compound	theory	Zr-H bond length in the first product (bond formed by the reaction) [angstrom]	Mayer's bond order for the new zirconium-hydrogen bond in the first-listed product	q_Hirshfeld(Zr) in product 1 [e]	length of the newly formed Al–Cl bond in the second product [angstrom]	Mayer bond order (MBO) of the newly formed Al–Cl bond in the second product	q(Al) (Hirshfeld, second product) [e]
ZrHCl3 + AlH3 → ZrH2Cl2 + AlH2Cl (gas-phase ligand exchange)	ωB97X-D3(BJ)	1.83	0.97	0.67	2.10	1.18	0.52